Q: What does r2SCAN+rVV10 give for t-HfO2(001) grown on cubic GaP(100)?
A: The minimum atom–atom distance between film and substrate is 1.79 Å and the potential step due to the interface dipole is -1.15 eV.

Q: What does r2SCAN+rVV10 give for P212121 Rb2S5(001) on P-3m1 BaMg2Bi2(10-11)?
A: The work of separation per unit area is 0.390 J/m², the minimum atom–atom distance between film and substrate is 2.65 Å and the potential step due to the interface dipole is -0.665 eV.

Q: What does r2SCAN+rVV10 with HSE06 band edges give for cubic NaCl(100) deposited on tetragonal Bi2OS2(001)?
A: The VBO (NaCl − Bi2OS2) is -2.32 eV and the CBO (NaCl − Bi2OS2) is 3.43 eV.

Q: What does r2SCAN+rVV10 give for ζ-Fe2N-type W2C(010) grown on CaCu5-type ThIr5(11-21)?
A: The work of separation per unit area is 5.52 J/m², the minimum atom–atom distance between film and substrate is 2.02 Å and the contact potential difference V_CPD is 0.316 eV.

Q: What does r2SCAN+rVV10 with HSE06 band edges give for hexagonal ZrB2(11-20)/orthorhombic YAlO3(001) (remark: this method failed a lab check: a barrier's change between two metals on one substrate)?
A: The electron Schottky barrier is 2.85 eV and the hole Schottky barrier is 4.51 eV.

Q: What does r2SCAN+rVV10 with HSE06 band edges give for cubic HfN(100)/emplectite BiCuS2(001) (remark: this method failed a lab check: a barrier's change between two metals on one substrate)?
A: The electron Schottky barrier is 0.216 eV and the hole Schottky barrier is 0.986 eV.

Q: What does r2SCAN+rVV10 give for MgCu2-type ZrW2(100) grown on cubic MnS(100)?
A: The minimum atom–atom distance between film and substrate is 2.49 Å and the potential step due to the interface dipole is 0.357 eV.

Q: What does HSE06 + spin-orbit coupling give for CdSe/HgxZn1−xTe (x = 0.5) grown on ZnTe(001)?
A: The CBO (Hg0.5Zn0.5Te − CdSe) is 0.373 eV, the VBO (CdSe − Hg0.5Zn0.5Te) is -1.10 eV, the calculated energy gap of CdSe is 1.38 eV and the calculated energy gap of Hg0.5Zn0.5Te is 0.650 eV.

Q: What does r2SCAN+rVV10 give for cubic CaO(100) grown on cubic CdTe(110), lattice match 2?
A: The work of separation per unit area is 0.317 J/m², the minimum atom–atom distance between film and substrate is 2.23 Å and the potential step due to the interface dipole is -1.15 eV.

Task: estimate the r2SCAN+rVV10 with HSE06 band edges result for face-centered cubic Pt(100)/cubic perovskite KTaO3(100) (remark: this method failed a lab check: a barrier's change between two metals on one substrate).
Answer: electron Schottky barrier 0.317 eV and hole Schottky barrier 3.11 eV

Task: estimate the r2SCAN+rVV10 result for rhombohedral KPrO2(0001) grown on hexagonal GaS(0001).
Answer: work of separation per unit area 0.246 J/m², minimum atom–atom distance between film and substrate 3.49 Å and potential step due to the interface dipole -2.24 eV

Q: What does r2SCAN+rVV10 give for rock-salt ThGe(100) grown on trigonal CaMg2Bi2(0001) (remark: this method failed a lab check: work of separation)?
A: The work of separation per unit area is 1.22 J/m².

Task: estimate the r2SCAN+rVV10 result for cubic Ar(100) grown on stannite-type Ag2ZnSnS4(001).
Answer: work of separation per unit area 0.158 J/m², minimum atom–atom distance between film and substrate 3.31 Å and potential step due to the interface dipole -0.257 eV

Task: estimate the r2SCAN+rVV10 result for hexagonal CaAgP(10-10) grown on tetragonal BaZrN2(001).
Answer: work of separation per unit area 1.15 J/m², minimum atom–atom distance between film and substrate 2.12 Å and potential step due to the interface dipole 1.76 eV

Task: estimate the r2SCAN+rVV10 with HSE06 band edges result for monoclinic Ni5Ge3(100)/monoclinic Y2SiO5(10-1) (remark: this method failed a lab check: a barrier's change between two metals on one substrate).
Answer: electron Schottky barrier 2.65 eV and hole Schottky barrier 3.91 eV

Q: What does r2SCAN+rVV10 give for Fm-3m Pd(111) on C2/c SrSiO3(10-1) (remark: this method failed a lab check: work of separation)?
A: The work of separation per unit area is 0.803 J/m².

Task: estimate the r2SCAN+rVV10 with HSE06 band edges result for Pnma TiSi(210) on Fd-3m Lu2Ti2O7(100) (remark: this method failed a lab check: a barrier's change between two metals on one substrate).
Answer: electron Schottky barrier 0.367 eV and hole Schottky barrier 3.90 eV

Q: What does r2SCAN+rVV10 give for bilayer TaNi2Te2 (remark: this method failed a lab check: work of separation)?
A: The separation energy per unit area is 0.363 J/m².

Q: What does r2SCAN+rVV10 give for face-centered cubic Pb(100) grown on cubic SnTe(100)?
A: The minimum atom–atom distance between film and substrate is 3.18 Å and the potential step due to the interface dipole is -0.260 eV.

Q: What does r2SCAN+rVV10 with HSE06 band edges give for monolayer PtSe2 on Mg(0001) (remark: the sheet didn't stay whole; this method failed a lab check: a barrier's change between two contacts, against spectra)?
A: The electron Schottky barrier is 1.32 eV and the hole Schottky barrier is 0.418 eV.

Q: What does r2SCAN+rVV10 give for orthorhombic Sr3Sn2O7(100) grown on orthorhombic SrSnO3(010)?
A: The work of separation per unit area is 3.04 J/m², the minimum atom–atom distance between film and substrate is 2.05 Å and the potential step due to the interface dipole is -1.85 eV.

Task: estimate the r2SCAN+rVV10 result for tetragonal CoSn2(100) grown on hexagonal MoS2(0001).
Answer: minimum atom–atom distance between film and substrate 3.02 Å and potential step due to the interface dipole -0.369 eV

Q: What does r2SCAN+rVV10 give for Pt(111) on HfO2(−111) (baddeleyite structure) (remark: this method failed a lab check: a work of adhesion's change between two substrates)?
A: The interface separation energy is 1.26 J/m², the adhesion work (no more than twice the surface energy of the metal) is 1.26 J/m² and the angle of contact is 114 °.

Q: What does r2SCAN+rVV10 give for P-1 HfZrO4(101) [baddeleyite (-101)] on P42/ncm AuBr(001)?
A: The work of separation per unit area is 0.319 J/m², the minimum atom–atom distance between film and substrate is 2.96 Å and the potential step due to the interface dipole is 0.441 eV.

Q: What does r2SCAN+rVV10 give for body-centered cubic V(100) grown on layered hexagonal MgMoN2(0001), lattice match 3 (remark: this method failed a lab check: work of separation)?
A: The work of separation per unit area is 1.68 J/m².

Task: estimate the r2SCAN+rVV10 with HSE06 band edges result for cubic TiN(100)/cubic MgRh2O4(100) (remark: this method failed a lab check: a barrier's change between two metals on one substrate).
Answer: electron Schottky barrier 1.98 eV and hole Schottky barrier 1.14 eV

Q: What does r2SCAN+rVV10 give for body-centered cubic W(111) grown on H-phase Ti2AlN(0001)?
A: The work of separation per unit area is 4.61 J/m², the minimum atom–atom distance between film and substrate is 2.48 Å and the contact potential difference V_CPD is -0.615 eV.

Task: estimate the r2SCAN+rVV10 with HSE06 band edges result for Fm-3m Au(110) on C2/m AlWO4(20-1) (remark: this method failed a lab check: a barrier's change between two metals on one substrate).
Answer: electron Schottky barrier 0.331 eV and hole Schottky barrier 2.00 eV

Task: estimate the HSE06 + spin-orbit coupling result for InAs0.4375P0.5625/InP on InP(110).
Answer: CBO (InP − InAs0.4375P0.5625) 0.158 eV, VBO (InAs0.4375P0.5625 − InP) 0.307 eV, calculated energy gap of InAs0.4375P0.5625 0.919 eV and calculated energy gap of InP 1.38 eV

Q: What does HSE06 + spin-orbit coupling give for GaAs1−xSbx (x = 0.75)/In0.1875Al0.25Ga0.5625As0.5Sb0.5 grown on InP(001)?
A: The CBO (In0.1875Al0.25Ga0.5625As0.5Sb0.5 − GaAs0.25Sb0.75) is -0.00208 eV, the VBO (GaAs0.25Sb0.75 − In0.1875Al0.25Ga0.5625As0.5Sb0.5) is 0.289 eV, the calculated energy gap of GaAs0.25Sb0.75 is 0.634 eV and the calculated energy gap of In0.1875Al0.25Ga0.5625As0.5Sb0.5 is 0.921 eV.

Q: What does r2SCAN+rVV10 give for Rh(001) deposited on LaPO4(010) (monazite structure)?
A: The interlayer distance at the interface is 1.96 Å.

Q: What does r2SCAN+rVV10 with HSE06 band edges give for the 2D heterostructure HfSe3/WSi2N4?
A: The CBO (HfSe3 − WSi2N4) is -1.71 eV.